DFT results

Hf0.75Zr0.25O2 + 3.12 at.% Ba (cation basis), orthorhombic Pbca, antipolar, with 1.56% of O sites empty to balance the dopant charge, zero pressure, one Hf23Zr8BaO63 SQS
functional: r2SCAN+rVV10
CN_eff(Ba): 7.2
average bond length of Ba: 2.614 Å
CN_eff(Hf): 6.7
average bond length of Hf: 2.131 Å
CN_eff(Zr): 6.6
average bond length of Zr: 2.143 Å